MACE-MPA-0+D3(BJ) (machine-learned potential) run on Sr3Na3P2Sb (No. 189) finished: cell volume per atom = 26.4 Å³ per atom
r2SCAN+rVV10 run on cobalt zinc silicide Co2ZnSi (No. 123), (110)-oriented surface, 7.6 Å slab finished: electron work function = 4.92 eV
DFT-r2SCAN run on Ga2Zr4Se3S5 (No. 8) (remark: doubtful: it includes the strain energy of another functional's geometry) finished: Zr2GaSe4–Zr2GaS4 mixing energy (P2/m endmembers as reference) = 1.565 meV/atom
DFT-PBEsol run on InAlPSb (P3m1), neutral In vacancy, 36-atom cell, from the pure elements finished: formation energy E_f = 0.48 eV
PET-OMat-S (machine-learned potential) run on Ga2AlAsTe3 (Cm), (010) surface, 10.2 Å film finished: γ_surf = 0.31 J m⁻²
r2SCAN+SOC run on Rh2Cs2SeS3 (No. 8) (remark: doubtful: it includes the strain energy of another functional's geometry) finished: CsRhSe2–CsRhS2 mixing energy (R-3m endmembers as reference) = 6.925 meV/atom
DFT-r2SCAN run on CaLaN4 (C2), neutral La-on-Ca antisite, 24-atom cell finished: DOS within ~0.4 eV of EF = 0.456 states/eV per atom
DFT (LDA) run on Y-Ni-Ga-Al compound YNi4GaAl2 (No. 166), (11-20)-oriented surface, 6.0 Å slab finished: electron work function = 4.57 eV